Calculated properties

Crystal; Symmetry; Method; Result
ScAlO3; R32; GW (G₀W₀@PBEsol); theoretical E_g (direct) 7.015 eV
TiSnSi2O8; Pmmm; PBEsol; "polycrystalline transverse sound velocity 5.025 km s⁻¹; Θ_D (elastic) 782.6 K"